Calculations on substitutional Ag at the Nb site 3.3 Å below the Si-terminated NbSi₂(10-12) surface with BEEF-vdW on rescaled rev-vdW-DF2 geometries (remark: the same calculation in rev-vdW-DF2 missed its lab check on pure metals) yield a substitution energy (Ag taken from solid Ag, Nb returned to solid Nb) of 3.39 eV and a segregation energy (from the like site 4.1 Å deep, negative if this site is favored) of -0.35 eV.

Calculations on stepped Ru(10-15) with one Ru atom at a depth of 0.8 Å replaced by P with r²SCAN+rVV10 on rescaled rev-vdW-DF2 geometries (remark: the same calculation in rev-vdW-DF2 missed its lab check on pure metals) yield a substitution energy (P taken from gaseous PH3 minus 3/2 H2, Ru returned to solid Ru) of -1.49 eV and a segregation energy (from the like site 3.9 Å deep, negative if this site is favored) of -1.85 eV.

Calculations on Pd(100) with one Pd atom 1.9 Å below the surface replaced by Mo with BEEF-vdW on rescaled rev-vdW-DF2 geometries (remark: the same calculation in rev-vdW-DF2 missed its lab check on pure metals) yield a substitution energy (Mo taken from solid Mo, Pd returned to solid Pd) of -1.14 eV and a segregation energy (from the like site 3.9 Å deep, negative if this site is favored) of -0.07 eV.

With PBEsol on r²SCAN geometries, we obtain for substitutional Mg on the Ti site in amorphous Ti₄₂Si₈N₅₀ (average over sites) (remark: not checked against measurements; a learned potential made the glass) a substitution energy (against bulk Mg and bulk Ti) of 1.38 eV.

Calculations on B_Si in PtSi(011) (Si termination, depth 1.9 Å) (axes chosen so that b < a < c) with RPBE on rescaled rev-vdW-DF2 geometries (remark: the same calculation in rev-vdW-DF2 missed its lab check on pure metals) yield a substitution energy (B taken from gaseous BH3 minus 3/2 H2, Si returned to solid Si) of 0.45 eV and a segregation energy (from the like site 5.1 Å deep, negative if this site is favored) of -0.10 eV.

With r²SCAN+rVV10 on rescaled rev-vdW-DF2 geometries, we obtain for Ta_Si in CoSi₂(111) (Si termination, depth 1.5 Å) (remark: the same calculation in rev-vdW-DF2 missed its lab check on pure metals; the thin clean slab is slightly more stable with its upper planes slid) a substitution energy (Ta taken from solid Ta, Si returned to solid Si) of 0.60 eV and a segregation energy (from the like site 6.1 Å deep, negative if this site is favored) of -0.06 eV.

With BEEF-vdW on rescaled rev-vdW-DF2 geometries, we obtain for the I_Al defect 4.3 Å beneath the Al/Rh-terminated (110) surface of RhAl (remark: the same calculation in rev-vdW-DF2 missed its lab check on pure metals) a substitution energy (I taken from gaseous HI minus ½ H2, Al returned to solid Al) of 6.19 eV.

Calculations on stepped Mo(321) with one Mo atom at a depth of 4.0 Å replaced by P with RPBE on rescaled rev-vdW-DF2 geometries (remark: the same calculation in rev-vdW-DF2 missed its lab check on pure metals) yield a substitution energy (P taken from gaseous PH3 minus 3/2 H2, Mo returned to solid Mo) of 0.40 eV.

With RPBE on rescaled rev-vdW-DF2 geometries, we obtain for Pt_Si in ZrSi₂(021) (Si termination, depth 5.3 Å) (axes c < a < b) (remark: the same calculation in rev-vdW-DF2 missed its lab check on pure metals) a substitution energy (Pt taken from solid Pt, Si returned to solid Si) of -0.14 eV.

Calculations on F_Si in TiSi₂(111) (C54 phase, Si termination, depth 0.6 Å) (cell edges a₀ < b₀ < c₀, F sits off the site in the optimized structure) with rev-vdW-DF2 (remark: this method missed its lab check on pure metals; the clean surface is partly reconstructed) yield a substitution energy (F taken from gaseous HF minus ½ H2, Si returned to solid Si) of -0.53 eV and a segregation energy (from the like site 4.4 Å deep, negative if this site is favored) of -2.42 eV.

With RPBE on rescaled rev-vdW-DF2 geometries, we obtain for Al/Ni-terminated NiAl(110) with one Ni atom 2.1 Å below the surface replaced by Ge (remark: the same calculation in rev-vdW-DF2 missed its lab check on pure metals; metastable, as a structure with a displaced host atom lies lower) a substitution energy (Ge taken from solid Ge, Ni returned to ferromagnetic solid Ni) of 1.88 eV and a segregation energy (from the like site 4.2 Å deep, negative if this site is favored) of -0.51 eV.

With rev-vdW-DF2, we obtain for the B_Si defect 5.0 Å beneath the Si/Ti-terminated (210) surface of TiSi (axes b < c < a) (remark: this method missed its lab check on pure metals) a substitution energy (B taken from gaseous BH3 minus 3/2 H2, Si returned to solid Si) of -0.58 eV.

Calculations on the Mg_Co defect 0.1 Å beneath the Co/Si-terminated (100) surface of CoSi (Mg displaced from the lattice site after relaxation) with rev-vdW-DF2 (remark: this method missed its lab check on pure metals; the clean slab may be magnetic) yield a substitution energy (Mg taken from solid Mg, Co returned to ferromagnetic solid Co) of 0.17 eV.

With r²SCAN+rVV10 on rescaled rev-vdW-DF2 geometries, we obtain for the (112) slab of tetragonal MoSi₂ with one Cu atom substituted at the Mo site 3.1 Å below its Si-terminated surface (remark: the same calculation in rev-vdW-DF2 missed its lab check on pure metals) a substitution energy (Cu taken from solid Cu, Mo returned to solid Mo) of 2.68 eV and a segregation energy (from the like site 5.0 Å deep, negative if this site is favored) of -0.53 eV.

Calculations on Ga in place of one Si atom 2.6 Å below the Si-terminated MnP-type RhSi(011) surface (axes b < a < c) with BEEF-vdW on rescaled rev-vdW-DF2 geometries (remark: the same calculation in rev-vdW-DF2 missed its lab check on pure metals) yield a substitution energy (Ga taken from gaseous GaH3 minus 3/2 H2, Si returned to solid Si) of -0.70 eV and a segregation energy (from the like site 4.2 Å deep, negative if this site is favored) of -0.03 eV.

Calculations on substitutional Ag at the Mo site 1.5 Å below the Si-terminated Mo₃Si(110) surface (Ag displaced from the lattice site after relaxation) with BEEF-vdW on rescaled rev-vdW-DF2 geometries (remark: the same calculation in rev-vdW-DF2 missed its lab check on pure metals) yield a substitution energy (Ag taken from solid Ag, Mo returned to solid Mo) of 1.66 eV and a segregation energy (from the like site 4.1 Å deep, negative if this site is favored) of -1.24 eV.

Calculations on Zn_Si in TaSi₂(10-12) (Si termination, depth 1.9 Å) with BEEF-vdW on rescaled rev-vdW-DF2 geometries (remark: the same calculation in rev-vdW-DF2 missed its lab check on pure metals) yield a substitution energy (Zn taken from solid Zn, Si returned to solid Si) of 1.39 eV and a segregation energy (from the like site 4.2 Å deep, negative if this site is favored) of 0.30 eV.

With RPBE on rescaled rev-vdW-DF2 geometries, we obtain for C in place of one Ti atom 1.3 Å below the Al-terminated Al3Ti(110) surface (C relaxes off the site) (remark: the same calculation in rev-vdW-DF2 missed its lab check on pure metals; metastable, as a structure with a displaced host atom lies lower) a substitution energy (C taken from gaseous CH4 minus 2 H2, Ti returned to solid Ti) of 4.63 eV and a segregation energy (from the like site 4.0 Å deep, negative if this site is favored) of 0.08 eV.

Calculations on Ni/Si-terminated NiSi(111) with one Si atom 0.3 Å below the surface replaced by Mg (axes chosen so that b < a < c) with r²SCAN+rVV10 on rescaled rev-vdW-DF2 geometries (remark: the same calculation in rev-vdW-DF2 missed its lab check on pure metals) yield a substitution energy (Mg taken from solid Mg, Si returned to solid Si) of -0.10 eV and a segregation energy (from the like site 4.9 Å deep, negative if this site is favored) of -0.80 eV.

With BEEF-vdW on rescaled rev-vdW-DF2 geometries, we obtain for N_Ti in γ-TiAl(110) (Al termination, site depth 4.2 Å) (indices with respect to the four-atom unit cell, N leaves the site during geometry optimization) (remark: the same calculation in rev-vdW-DF2 missed its lab check on pure metals) a substitution energy (N taken from gaseous NH3 minus 3/2 H2, Ti returned to solid Ti) of 0.75 eV.

With BEEF-vdW on rescaled rev-vdW-DF2 geometries, we obtain for Cu in place of one W atom 1.2 Å below the Si-terminated tetragonal WSi2(112) surface (remark: the same calculation in rev-vdW-DF2 missed its lab check on pure metals) a substitution energy (Cu taken from solid Cu, W returned to solid W) of 1.94 eV and a segregation energy (from the like site 5.1 Å deep, negative if this site is favored) of -0.49 eV.

With rev-vdW-DF2, we obtain for Ti(0001) with one Ti atom 4.5 Å below the surface replaced by Sb (remark: this method missed its lab check on pure metals; magnetic, but relaxed without spin) a substitution energy (Sb taken from gaseous SbH3 minus 3/2 H2, Ti returned to solid Ti) of -2.83 eV.

Calculations on As in place of one Al atom in the top plane of the Al-terminated Al3Ta(110) surface with r²SCAN+rVV10 on rescaled rev-vdW-DF2 geometries (remark: the same calculation in rev-vdW-DF2 missed its lab check on pure metals) yield a substitution energy (As taken from gaseous AsH3 minus 3/2 H2, Al returned to solid Al) of -1.01 eV and a segregation energy (from the like site 5.3 Å deep, negative if this site is favored) of -1.38 eV.

Calculations on Ta in place of one Rh atom in the top plane of the Rh(110) surface with BEEF-vdW on rescaled rev-vdW-DF2 geometries (remark: the same calculation in rev-vdW-DF2 missed its lab check on pure metals) yield a substitution energy (Ta taken from solid Ta, Rh returned to solid Rh) of -1.50 eV and a segregation energy (from the like site 5.2 Å deep, negative if this site is favored) of 0.63 eV.